With DFT (r2SCAN), we obtain for In3Mo4Ti2C3 (space group C2/c) a ⟨q_Bader⟩(Ti) of 1.49 e, a ⟨q_Bader⟩(Mo) of 0.78 e, a ⟨q_Bader⟩(In) of -0.37 e and a ⟨q_Bader⟩(C) of -1.66 e.
Calculations on Zn2Au9Ca3 (space group Immm) with DFT (r2SCAN) yield a ⟨q_Bader⟩(Ca) of 1.49 e, a ⟨q_Bader⟩(Au) of -0.61 e and a ⟨q_Bader⟩(Zn) of 0.51 e.
Calculations on Ga2AuPt2 (space group P4/mbm) with DFT (r2SCAN) yield a ⟨q_Bader⟩(Pt) of -0.80 e, a ⟨q_Bader⟩(Au) of -0.14 e and a ⟨q_Bader⟩(Ga) of 0.87 e.
Calculations on HfZnCu2S4 (space group I-42m) with DFT (r2SCAN) yield a ⟨q_Bader⟩(Cu) of 0.55 e, a ⟨q_Bader⟩(Zn) of 0.96 e, a ⟨q_Bader⟩(Hf) of 2.12 e and a ⟨q_Bader⟩(S) of -1.04 e.
With r²SCAN+U, we obtain for cobalt zirconium hexafluoride (CoZrF6) (space group R-3m) a ⟨q_Bader⟩(Co) of 1.61 e, a ⟨q_Bader⟩(Zr) of 2.91 e and a ⟨q_Bader⟩(F) of -0.75 e.
With DFT (r2SCAN), we obtain for alpha-dizinc pyrophosphate a ⟨q_Bader⟩(Zn) of 1.46 e, a ⟨q_Bader⟩(P) of 3.89 e and a ⟨q_Bader⟩(O) of -1.53 e.
With DFT (r2SCAN), we obtain for GaNiGe (space group R-3m) a ⟨q_Bader⟩(Ni) of -0.50 e, a ⟨q_Bader⟩(Ga) of 0.38 e and a ⟨q_Bader⟩(Ge) of 0.12 e.
Calculations on Hf3Mn8Ga (space group P3m1) with DFT (r2SCAN) yield a ⟨q_Bader⟩(Hf) of 1.21 e, a ⟨q_Bader⟩(Mn) of -0.41 e and a ⟨q_Bader⟩(Ga) of -0.35 e.
Calculations on As2Se (space group P-3m1) with r²SCAN+rVV10 yield a ⟨q_Bader⟩(As) of 0.21 e and a ⟨q_Bader⟩(Se) of -0.42 e.
Calculations on Zn3IrCa (space group P4/nmm) with DFT (r2SCAN) yield a ⟨q_Bader⟩(Ca) of 1.45 e, a ⟨q_Bader⟩(Ir) of -1.54 e and a ⟨q_Bader⟩(Zn) of 0.03 e.
Calculations on Bi2TmO4I (space group P4/mmm) with DFT (r2SCAN) yield a ⟨q_Bader⟩(Tm) of 2.27 e, a ⟨q_Bader⟩(Bi) of 1.83 e, a ⟨q_Bader⟩(O) of -1.32 e and a ⟨q_Bader⟩(I) of -0.65 e.
With DFT (r2SCAN), we obtain for Al3GaN4 (space group Cm) a ⟨q_Bader⟩(Ga) of 1.65 e, a ⟨q_Bader⟩(Al) of 2.49 e and a ⟨q_Bader⟩(N) of -2.28 e.
With DFT (r2SCAN), we obtain for Pt4Mg4Sr3 (space group Immm) a ⟨q_Bader⟩(Sr) of 1.34 e, a ⟨q_Bader⟩(Mg) of 1.46 e and a ⟨q_Bader⟩(Pt) of -2.46 e.
With DFT (r2SCAN), we obtain for Pd7ScSi2 (space group I4/mmm) a ⟨q_Bader⟩(Sc) of 1.67 e, a ⟨q_Bader⟩(Pd) of -0.51 e and a ⟨q_Bader⟩(Si) of 0.95 e.
With r²SCAN+rVV10, we obtain for Sn2CeK3Se6 (space group C2/m) a ⟨q_Bader⟩(K) of 0.79 e, a ⟨q_Bader⟩(Ce) of 1.83 e, a ⟨q_Bader⟩(Sn) of 1.07 e and a ⟨q_Bader⟩(Se) of -1.06 e.
With DFT (r2SCAN), we obtain for Ni10ScY (space group Pmmm) a ⟨q_Bader⟩(Y) of 1.74 e, a ⟨q_Bader⟩(Sc) of 1.67 e and a ⟨q_Bader⟩(Ni) of -0.34 e.
With r²SCAN+rVV10, we obtain for silicon(II) chloride (SiCl2) (space group C2/c) a ⟨q_Bader⟩(Si) of 1.50 e and a ⟨q_Bader⟩(Cl) of -0.75 e.
With DFT (r2SCAN), we obtain for Pd9FeMg2 (space group P4/mmm) a ⟨q_Bader⟩(Mg) of 1.62 e, a ⟨q_Bader⟩(Fe) of 0.86 e and a ⟨q_Bader⟩(Pd) of -0.46 e.
With DFT (r2SCAN), we obtain for PtTc3 (space group P6_3/mmc) a ⟨q_Bader⟩(Tc) of 0.33 e and a ⟨q_Bader⟩(Pt) of -0.99 e.
With DFT (r2SCAN), we obtain for Al9Fe3Ca (space group C2/m) a ⟨q_Bader⟩(Ca) of 1.30 e, a ⟨q_Bader⟩(Fe) of -2.04 e and a ⟨q_Bader⟩(Al) of 0.53 e.
Calculations on Mg6Zn5In (space group P2/m) with DFT (r2SCAN) yield a ⟨q_Bader⟩(Mg) of 1.53 e, a ⟨q_Bader⟩(Zn) of -1.50 e and a ⟨q_Bader⟩(In) of -1.66 e.
With DFT (r2SCAN), we obtain for BiSn8 (space group I4/mmm) a ⟨q_Bader⟩(Sn) of 0.01 e and a ⟨q_Bader⟩(Bi) of -0.06 e.
Calculations on Ba2NiPt4Ge3 (space group P-4m2) with DFT (r2SCAN) yield a ⟨q_Bader⟩(Ba) of 1.30 e, a ⟨q_Bader⟩(Ni) of 0.19 e, a ⟨q_Bader⟩(Pt) of -0.93 e and a ⟨q_Bader⟩(Ge) of 0.31 e.
Calculations on Ga4Cu3PtSr2 (space group P-4m2) with DFT (r2SCAN) yield a ⟨q_Bader⟩(Sr) of 1.38 e, a ⟨q_Bader⟩(Pt) of -1.20 e, a ⟨q_Bader⟩(Cu) of -0.45 e and a ⟨q_Bader⟩(Ga) of -0.05 e.